intermetallic MoMg6 [Fm-3m] by LDA -> Voigt-Reuss-Hill Poisson ratio ν_VRH 0.306, longitudinal wave velocity of the polycrystalline aggregate 5.786 km/s, vt (polycrystal) 3.058 km/s, elastic-constant Debye temperature TD 367.8 K
LiLa2CuO2S2 [P-4m2] by HSE06 -> calculated electronic band gap 3.40 eV
potassium molybdenum osmium oxide (KMoOsO6) [P312] by PBEsol -> density of electronic states g(E) within roughly 0.4 eV on either side of the Fermi level 0.498 states/eV per atom, spin polarisation in the vicinity of the Fermi level 3.12 %, max. atomic spin moment ms 0.859 Bohr magnetons
iron iridium silicide (Fe6IrSi) [R-3m], on the lattice of Fe6IrGa by r2SCAN -> bulk modulus B 156 GPa
silver magnesium tin sulfide (Ag2MgSnS4) [I-42m] by PET-OMat-S (machine-learned potential) -> bulk modulus B 51 GPa
Ge2HgS2Te [P-3m1] by LDA -> density of electronic states g(E) within roughly 0.2 eV on either side of the Fermi level 0.207 states/eV per atom
intermetallic TiMo [Fd-3m] by PET-OMat-S (machine-learned potential) -> polycrystalline shear modulus in the Voigt-Reuss-Hill approximation 25.24 GPa, Hill Young's modulus EH 72.04 GPa, elastic constant C11 215.2 GPa, elastic constant C12 140.0 GPa, elastic constant C44 19.22 GPa, Voigt-Reuss-Hill Poisson ratio ν_VRH 0.427
Ba2ScBiSn2O9 [Cmmm] by PBEsol -> median optical transition energy 6.313 eV, hole effective mass (harmonic mean over directions) 1.369 m0
intermetallic Pt5Sn2 [P4/mmm], +2% uniaxial strain along [110] by PBEsol -> calculated electronic band gap 0.00 eV
intermetallic Mo3Pd [Pm-3n], on the lattice of Nb3Pd by r2SCAN -> Voigt-Reuss-Hill Poisson ratio ν_VRH 0.362, longitudinal wave velocity of the polycrystalline aggregate 4.640 km/s, vt (polycrystal) 2.160 km/s, elastic-constant Debye temperature TD 279.9 K
Fe13Ge3 [Pm-3m], -0.75% biaxial strain in the (001) plane by r2SCAN -> magnetic moment per atom 2.09 Bohr magnetons per atom
C6At6 [P2_1/c] by rVV10 -> V/N 26.8 Å³/atom
intermetallic Fe3Ir2Pt4Ni3 [P2/m] by PBEsol -> calculated density 16.05 g/cc, nearest-neighbor distance averaged over all atoms 2.602 Å, length of lattice vector a 5.255 Å, lattice constant b 3.776 Å, unit cell dimension c 8.151 Å, β angle of the conventional unit cell 105.2 deg
anatase TiO2 [I41/amd] by HSE06 -> calculated electronic band gap 3.70 eV; vs experimental value: band gap 3.2 eV (anatase, bulk)
MgBe4SSe4 [R3m], +3% biaxial strain in the (10-10) plane, other dimensions held by GW (G₀W₀@r²SCAN) -> calculated electronic band gap 3.45 eV
potassium copper carbide (KCuC2) [P4/mmm] by SevenNet-0 (machine-learned potential) -> lowest zone-center optical phonon frequency (negative if imaginary) 60.87 1/cm